Simulation summary

r2SCAN+rVV10 predicts that TiPt3Sb5 (P21) has a crystal density of 10.52 g/cm3, a formation energy ΔE_cp relative to the most competing phases of 96 meV/atom, a cohesive energy of the solid of 4.69 eV atom⁻¹ and a DOS(E_F) of 0.13 per eV per atom.
r2SCAN+rVV10 predicts that RhGa₃P₂ (No. 8) has an enthalpy of formation of -0.5 eV atom⁻¹.
r2SCAN+rVV10 predicts that cadmium selenide (No. 154) has an enthalpy of formation of -0.7 eV atom⁻¹. In the lab, CdSe (α, P63mc) shows a formation enthalpy of -142.3 kJ/mol (298.15 K, third law evaluation, transpiration vapour pressure).
r2SCAN meta-GGA gives the (311) surface of Ba3WO6 (Fm-3m) a surface energy of 0.4 J m⁻².